Computed values

* baddeleyite-type HfO$_{2}$, Ti on the Hf site adjacent to Sc on the Hf site (Ti$_{\mathrm{Hf}}$–Sc$_{\mathrm{Hf}}$), charge -1, atom: O with 1 Ti at 1.83 Å, 1 Sc at 2.15 Å and 1 Hf at 2.16 Å, 1.8 Å from the defect: r2SCAN ground-state q$_{Bader}$(O) -1.20 e, defect-induced change in the Bader charge on oxygen 0.09 e